formula, system, theory, remark, result
heavily beryllium-doped GaAlAs₂ (P-4m2) with 12.5% gallium-site substitution (1.4×10²¹ cm⁻³), "non-SOC calculation, ordered alloy host at its undoped r2SCAN lattice constants, periodic neutral impurity array", DFT-r2SCAN, not checked against measurements, "ΔE_VBM (doped minus undoped, host cores aligned) 0.096 eV; remaining spectral weight at the top of the valence band 99 %; Be contribution to the valence band maximum 1.2 %; change in CBM energy due to doping, with the host atom cores as reference 0.173 eV; Bloch character retained by the conduction band edge 96 %; CBM weight on Be 2.0 %"
P-3m1 HfS₂ doped with 6.2×10^20 cm^-3 Cl on S sites (2.08% substitution), "bulk layered structure, periodically repeated neutral impurities, r2SCAN+rVV10 lattice of the pure host, spin-orbit coupling not included", LAK on r2SCAN+rVV10 geometries, not checked against measurements, "ΔE_VBM (doped minus undoped, host cores aligned) -0.062 eV; remaining spectral weight at the top of the valence band 97 %; Cl contribution to the valence band maximum 0.6 %; change in CBM energy due to doping, with the host atom cores as reference -0.027 eV; Bloch character retained by the conduction band edge 89 %; CBM weight on Cl 0.2 %"
BAs (space group F-43m) doped with Te to 2.3×10²¹ cm⁻³ (6.25% substitution of As), "periodic neutral impurities, r2SCAN lattice of the undoped host, spin-orbit coupling neglected", HSE06 on r2SCAN geometries, not checked against measurements, "ΔE_VBM (doped minus undoped, host cores aligned) -0.098 eV; remaining spectral weight at the top of the valence band 99 %; Te contribution to the valence band maximum 4.4 %; change in CBM energy due to doping, with the host atom cores as reference -0.211 eV; Bloch character retained by the conduction band edge 99 %; CBM weight on Te 9.5 %"
"Pb-substituted 3C-SiC (F-43m, 1.56% of the Si sublattice, dopant concentration 7.6×10²⁰ cm⁻³)", "periodic neutral impurities, r2SCAN lattice of the undoped host, spin-orbit coupling neglected", LAK on r2SCAN geometries, not checked against measurements, "ΔE_VBM (doped minus undoped, host cores aligned) 0.059 eV; remaining spectral weight at the top of the valence band 82 %; Pb contribution to the valence band maximum 4.5 %; change in CBM energy due to doping, with the host atom cores as reference 0.027 eV; Bloch character retained by the conduction band edge 98 %; CBM weight on Pb 1.4 %"
bromine-doped 2H-WSe₂ (P63/mmc) at a doping level of 5.0×10²⁰ atoms/cm³ (1.56% Se-site substitution), "bulk layered structure, periodically repeated neutral impurities, r2SCAN+rVV10 lattice of the pure host, spin-orbit coupling not included", LAK on r2SCAN+rVV10 geometries, not checked against measurements, "ΔE_VBM (doped minus undoped, host cores aligned) -0.024 eV; remaining spectral weight at the top of the valence band 99 %; Br contribution to the valence band maximum 0.1 %; valence band edge spin splitting (minority minus majority) 0.016 eV; change in CBM energy due to doping, with the host atom cores as reference -0.068 eV; Bloch character retained by the conduction band edge 88 %"
titanium-doped 4H-SiC (P6_3mc) containing 1.3×10²¹ cm⁻³ of substitutional Ti_C (2.78% of that sublattice), "ordered array of neutral impurities on quasi-cubic (k) sites, 4 nearest-neighbor Si, pure host's r2SCAN lattice, local symmetry C1h, spin-orbit coupling neglected", DFT-r2SCAN, not checked against measurements, "ΔE_VBM (doped minus undoped, host cores aligned) -0.148 eV; remaining spectral weight at the top of the valence band 82 %; Ti contribution to the valence band maximum 2.0 %"
heavily doped InGaZnO₄ (R3m) in which 1.4×10²¹ lead atoms per cm³ replace 11.1% of the zinc atoms, "crystalline, separate Ga and Zn layers, periodic dopants (q = 0), undoped r2SCAN cell, w/o SOC", HSE06 on r2SCAN geometries, not checked against measurements, "ΔE_VBM (doped minus undoped, host cores aligned) -0.078 eV; remaining spectral weight at the top of the valence band 86 %; Pb contribution to the valence band maximum 0.4 %"
InAs (F-43m) with F on 3.12% of the As sites (5.6×10²⁰ cm⁻³), "periodic array of neutral dopants, at the undoped r2SCAN+rVV10 lattice, site symmetry mm2, no spin-orbit coupling", TASK on r2SCAN geometries, not checked against measurements, "ΔE_VBM (doped minus undoped, host cores aligned) -0.071 eV; remaining spectral weight at the top of the valence band 88 %; F contribution to the valence band maximum 0.2 %; change in CBM energy due to doping, with the host atom cores as reference 0.257 eV; Bloch character retained by the conduction band edge 79 %; CBM weight on F 0.3 %"
silicon-doped 2H-WSe₂ (P63/mmc) at a doping level of 6.7×10²⁰ atoms/cm³ (2.08% Se-site substitution), "bulk layered structure, periodically repeated neutral impurities, r2SCAN+rVV10 lattice of the pure host, spin-orbit coupling not included", TASK on r2SCAN+rVV10 geometries, not checked against measurements, "ΔE_VBM (doped minus undoped, host cores aligned) -0.070 eV; remaining spectral weight at the top of the valence band 88 %; Si contribution to the valence band maximum 1.6 %; change in CBM energy due to doping, with the host atom cores as reference 0.013 eV; Bloch character retained by the conduction band edge 95 %; CBM weight on Si 0.1 %"
"Zn-doped AlP (F-43m, 7.6×10²⁰ cm⁻³, 3.12% of Al sites substituted)", "periodic neutral impurities, r2SCAN lattice of the undoped host, spin-orbit coupling neglected", HSE06 on r2SCAN geometries, not checked against measurements, "ΔE_VBM (doped minus undoped, host cores aligned) 0.142 eV; remaining spectral weight at the top of the valence band 91 %; Zn contribution to the valence band maximum 3.3 %; change in CBM energy due to doping, with the host atom cores as reference 0.069 eV; Bloch character retained by the conduction band edge 99 %; CBM weight on Zn 1.1 %"
InAlP2 (P-4m2) with Cd on 12.5% of the In sites (1.4×10²¹ cm⁻³), "ordered alloy, periodic array of neutral dopants, at the undoped r2SCAN lattice, no spin-orbit coupling", TASK on r2SCAN geometries, not checked against measurements, "ΔE_VBM (doped minus undoped, host cores aligned) 0.164 eV; remaining spectral weight at the top of the valence band 92 %; Cd contribution to the valence band maximum 5.6 %; change in CBM energy due to doping, with the host atom cores as reference 0.118 eV; Bloch character retained by the conduction band edge 99 %; CBM weight on Cd 3.0 %"
cubic SrTiO₃ (Pm-3m) containing 2.1×10²¹ cm⁻³ substitutional Sb on Ti sites (12.5% site fraction), "periodic neutral impurities, r2SCAN lattice of the undoped host, spin-orbit coupling neglected", HSE06 on r2SCAN geometries, not checked against measurements; forms that distort the whole host were lower, "ΔE_VBM (doped minus undoped, host cores aligned) -0.215 eV; remaining spectral weight at the top of the valence band 99 %; Sb contribution to the valence band maximum 0.0 %; change in CBM energy due to doping, with the host atom cores as reference 0.104 eV; Bloch character retained by the conduction band edge 69 %; CBM weight on Sb 0.1 %"
diamond (Fd-3m) with 0.781% of the C atoms replaced by Bi (1.4×10²¹ cm⁻³), "periodic neutral impurities, r2SCAN lattice of the undoped host, spin-orbit coupling neglected", DFT-r2SCAN, not checked against measurements; its carriers are neither clearly free nor bound, "ΔE_VBM (doped minus undoped, host cores aligned) 0.203 eV; remaining spectral weight at the top of the valence band 77 %; Bi contribution to the valence band maximum 8.1 %; change in CBM energy due to doping, with the host atom cores as reference -0.101 eV; Bloch character retained by the conduction band edge 93 %; CBM weight on Bi 6.9 %"
orthorhombic Pmc2₁ MgZnO₂ with Zr at 2.6×10²¹ cm⁻³ on 12.5% of Mg sites, "ordered alloy host, neutral periodic dopants, undoped r2SCAN lattice kept, Wyckoff site symmetry m, no SOC", DFT-r2SCAN, "not checked against measurements; the host is distorted throughout the cell; another form is close in energy, and other methods may prefer it", "ΔE_VBM (doped minus undoped, host cores aligned) -0.198 eV; remaining spectral weight at the top of the valence band 75 %; Zr contribution to the valence band maximum 0.3 %"
cadmium-doped 4H-SiC (P6_3mc) containing 1.3×10²¹ cm⁻³ of substitutional Cd_C (2.78% of that sublattice), "uncharged dopants in a regular array, each on a hexagonal site next to 4 silicon atoms, r2SCAN lattice as before doping, 3m symmetry at the dopant, SOC ignored", HSE06 on r2SCAN geometries, "not checked against measurements; another form is close in energy, and other methods may prefer it", "ΔE_VBM (doped minus undoped, host cores aligned) -0.158 eV; remaining spectral weight at the top of the valence band 83 %; Cd contribution to the valence band maximum 0.4 %; valence band edge spin splitting (minority minus majority) 0.006 eV; change in CBM energy due to doping, with the host atom cores as reference 0.107 eV; Bloch character retained by the conduction band edge 83 %"
cubic ZnS (F-43m) with Al on 3.12% of the Zn sites (8.0×10²⁰ cm⁻³), "periodic array of neutral dopants, at the undoped r2SCAN lattice, no spin-orbit coupling", HSE06 on r2SCAN geometries, not checked against measurements, "ΔE_VBM (doped minus undoped, host cores aligned) -0.071 eV; remaining spectral weight at the top of the valence band 97 %; Al contribution to the valence band maximum 0.1 %; change in CBM energy due to doping, with the host atom cores as reference -0.145 eV; Bloch character retained by the conduction band edge 99 %; CBM weight on Al 1.7 %"
InAlP₂ (space group P-4m2) in which Mg replaces 3.12% of the In atoms (3.4×10²⁰ cm⁻³), "non-SOC calculation, ordered alloy host at its undoped r2SCAN lattice constants, periodic neutral impurity array", TASK on r2SCAN geometries, not checked against measurements, "ΔE_VBM (doped minus undoped, host cores aligned) 0.028 eV; remaining spectral weight at the top of the valence band 97 %; Mg contribution to the valence band maximum 0.2 %; change in CBM energy due to doping, with the host atom cores as reference 0.030 eV; Bloch character retained by the conduction band edge 99 %; CBM weight on Mg 0.1 %"
anatase TiO₂ (I41/amd) with Zr at 3.12% of the Ti positions and a dopant density of 9.1 × 10²⁰ /cm³, "periodic neutral impurities, r2SCAN lattice of the undoped host, spin-orbit coupling neglected", DFT-r2SCAN, not checked against measurements, "ΔE_VBM (doped minus undoped, host cores aligned) -0.012 eV; remaining spectral weight at the top of the valence band 99 %; Zr contribution to the valence band maximum 0.1 %; change in CBM energy due to doping, with the host atom cores as reference 0.019 eV; Bloch character retained by the conduction band edge 97 %; CBM weight on Zr 0.6 %"
"O-doped InSb (F-43m, 9.0×10²⁰ cm⁻³, 6.25% of Sb sites substituted)", "without spin-orbit coupling, r2SCAN+rVV10 cell size and shape kept as before doping, periodically spaced neutral dopants", TASK on r2SCAN geometries, not checked against measurements; its carriers are neither clearly free nor bound, "ΔE_VBM (doped minus undoped, host cores aligned) -0.161 eV; remaining spectral weight at the top of the valence band 79 %; O contribution to the valence band maximum 1.6 %"
BAs (space group F-43m) doped with Cd to 2.3×10²¹ cm⁻³ (6.25% substitution of B), "periodic neutral impurities, r2SCAN lattice of the undoped host, spin-orbit coupling neglected", TASK on r2SCAN geometries, not checked against measurements, "ΔE_VBM (doped minus undoped, host cores aligned) 0.572 eV; remaining spectral weight at the top of the valence band 70 %; Cd contribution to the valence band maximum 9.9 %; change in CBM energy due to doping, with the host atom cores as reference 0.176 eV; Bloch character retained by the conduction band edge 90 %; CBM weight on Cd 4.3 %"
cubic ZnS (F-43m) with I/(I+S) = 1.56% (4.0×10²⁰ cm⁻³), "periodic neutral impurities, r2SCAN lattice of the undoped host, spin-orbit coupling neglected", LAK on r2SCAN geometries, not checked against measurements, "ΔE_VBM (doped minus undoped, host cores aligned) -0.013 eV; remaining spectral weight at the top of the valence band 98 %; I contribution to the valence band maximum 0.7 %; change in CBM energy due to doping, with the host atom cores as reference -0.014 eV; Bloch character retained by the conduction band edge 98 %; CBM weight on I 0.4 %"
wurtzite-phase CdSe (P6_3mc) with an In concentration of 4.9×10²⁰ cm⁻³ (2.78% of the Cd sites), "without spin-orbit coupling, r2SCAN+rVV10 cell size and shape kept as before doping, periodically spaced neutral dopants", LAK on r2SCAN geometries, not checked against measurements, "ΔE_VBM (doped minus undoped, host cores aligned) -0.030 eV; remaining spectral weight at the top of the valence band 97 %; In contribution to the valence band maximum 0.1 %; change in CBM energy due to doping, with the host atom cores as reference -0.095 eV; Bloch character retained by the conduction band edge 97 %; CBM weight on In 5.3 %"
4H-SiC (P63mc) with Mn on 6.25% of the Si sites (3.0×10²¹ cm⁻³), "periodic array of neutral dopants, site beside 4 C (quasi-cubic), at the undoped r2SCAN lattice, site symmetry 3m, no spin-orbit coupling", TASK on r2SCAN geometries, "not checked against measurements; another form is close in energy, and other methods may prefer it", "ΔE_VBM (doped minus undoped, host cores aligned) -0.175 eV; remaining spectral weight at the top of the valence band 73 %; Mn contribution to the valence band maximum 1.6 %; valence band edge spin splitting (minority minus majority) 0.007 eV"
2H-MoS2 (P63/mmc) with I on 6.25% of the S sites (2.3×10²¹ cm⁻³), "bulk layered crystal, periodic array of neutral dopants, at the undoped r2SCAN+rVV10 lattice, no spin-orbit coupling", HSE06 on r2SCAN+rVV10 geometries, not checked against measurements, "ΔE_VBM (doped minus undoped, host cores aligned) 0.005 eV; remaining spectral weight at the top of the valence band 93 %; I contribution to the valence band maximum 0.4 %"
Ge (Fd-3m) substitutionally doped with 1.4×10²¹ cm⁻³ S (3.12 at.%), "neutral dopants in a periodic supercell, undoped r2SCAN lattice parameters, without SOC, CBM taken at L", LAK on r2SCAN geometries, not checked against measurements; its carriers are neither clearly free nor bound, "ΔE_VBM (doped minus undoped, host cores aligned) -0.207 eV; remaining spectral weight at the top of the valence band 91 %; S contribution to the valence band maximum 3.0 %"